Simulation summary

the reactant adduct in the vapor-phase protolysis step Nb(CH3O)Cl4 + CH3OH → Nb(CH3O)2Cl3 + HCl (2S+1 = 1) was studied in ωB97X-D3(BJ), where its r(Nb–Cl) of the scissile bond equals 2.36 Å, its Nb-Cl Mayer bond order (bond broken by the reaction) equals 0.97, its r(H–O) of the scissile bond equals 0.97 Å, its H-O Mayer bond order (bond broken by the reaction) equals 0.92, its d(Nb–O) for the bond formed by the reaction equals 2.27 Å and its bond order (Mayer) of the Nb–O bond formed on going from reactants to products equals 0.34.